Calculated properties

Within DFT (r2SCAN), Zr6N6TeS2 (P-31m) is found to have a volume per atom of 15.4 Å³ per atom.
Within optB88-vdW, Mo3Rh5 (Amm2) is found to have a DOS within ~0.4 eV of EF of 0.784 states/eV per atom.
Within r²SCAN+D3(BJ), a sheet of Pt3S8Sn (P2/m, monoclinic) (thickness of 2 layers) is found to have an E_vac − E_CBM of 4.87 eV.
Al5AsP3Sb (Cm) was studied in DFT (r2SCAN), where its calculated band gap Eg equals 0.94 eV.
The (110) facet of Au3Ni (P4/mmm, tetragonal) (4.1-Å-thick slab) was studied in PBEsol+SOC, where its net magnetic moment μ equals 0.11 μB/atom.
Within DFT (LDA), V_Fe⁰ in AlFe4Si3 (P4/mmm, tetragonal) (pure-element reservoirs, 32-atom supercell) (remark: doubtful: it includes the strain energy of another functional's geometry) is found to have a formation enthalpy of 1.90 eV.
Al_Ge (next to 2 Ge, 3 Si and 5 W) in ordered W0.8Mo0.2GeSi (P1, triclinic) (sublattice concentration 1/10) was studied in DFT (r2SCAN), where its DOS within ~0.4 eV of EF equals 0.198 states/eV per atom.
Within DFT (r2SCAN), S_Se (site 1 of 4) in ordered Mg0.25Cd0.75Se (P3m1, trigonal) (sublattice concentration 1/16) is found to have a unit-cell parameter a of 4.300 Å, a c lattice constant of 13.99 Å, an avg. dopant–NN distance (4 neighbors) of 2.565 Å and a volume change per atom of -0.794 %.
Within DFT (r2SCAN), AuO (C2/c, monoclinic) is found to have an enthalpy of formation of -0.12 eV atom⁻¹.
The (10-10) surface of Cu5Al (P-62m) (3.8 Å film) was studied in r²SCAN+D4, where its surface energy σ equals 2.09 J/m2.
Within DFT (r2SCAN), Mg_Ge⁰ (site 1 of 3) in Ge4MgPd3Sr2 (P-4m2, tetragonal) (30-atom host supercell) is found to have an average outward displacement of the defect's nearest neighbors of 0.088 Å and a largest displacement of a host atom of 0.090 Å.
Cu2Si2Y (I4/mmm, tetragonal) was studied in PET-OMAD-S (machine-learned potential), where its volume per atom equals 15.3 Å³ per atom.
Br_Te in BiInTe (Pnma, orthorhombic) (sublattice concentration 1/8) was studied in DFT (r2SCAN), where its unit-cell parameter a equals 18.09 Å, its cell parameter along the b axis equals 4.440 Å, its c lattice constant equals 5.221 Å, its avg. dopant–NN distance (3 neighbors) equals 2.977 Å and its volume change per atom equals -3.756 %.
The (110) surface of ZrInSn2 (P4/mmm) (10.9 Å film) was studied in MACE-MPA-0 (machine-learned potential), where its surface energy σ equals 0.62 J/m2.
Ga_Zr⁰ in GaSb3Zr2 (P-4m2, tetragonal) (24-atom host supercell) was studied in DFT-PBEsol, where its DOS within ~0.4 eV of EF equals 0.485 states/eV per atom.
Within vdW-DF2, the (100) facet of Nb2PdSi2 (P4/mbm, tetragonal) (15.9-Å-thick slab) is found to have a work function Φ of 4.13 eV.